Calculated properties

* Sr2FeIr (space group #160): r2SCAN+rVV10 field gradient's asymmetry (Fe) 0.46, field gradient Vzz (Ir) -7.26 ×10²¹ V/m², field gradient's asymmetry (Ir) 0.72, quadrupole coupling size (Ir) 143 MHz, highest NQR line (Ir) 77.5 MHz
* Rb2K2OsO4 (space group #12): DFT (r2SCAN) field gradient's asymmetry (O) 0.27